1. bare Ru(0001), S atom (bonded to 3 Ru of the surface) of reacted COS (split into CO (on Ru) and S (on Ru)), coverage 0.99 per nm²: r2SCAN+rVV10 (remark: other products may be lower) S–Ru bond length to the surface 2.30 Å, vertical offset Δz from the highest non-H atom of the pre-adsorption surface 1.7 Å